Calculated properties

| Crystal | Space group | Case | Functional | Result |
|---|---|---|---|---|
| BiCuOTe | P4/nmm | ε$_{biax}$ = +0.5% in the (001) plane | PET-OMat-S (machine-learned potential) | strain energy E$_s$ 0.386 meV per atom; average in-plane stress (σ$_{xx}$ + σ$_{yy}$)/2 (tensile > 0) 0.615 GPa |
| cotunnite-type CaH$_2$ | Pnma | applied [001]–[100] shear of +6.75% | vdW-DF-C09 | strain energy E$_s$ 6.454 meV per atom; τ 2.650 GPa |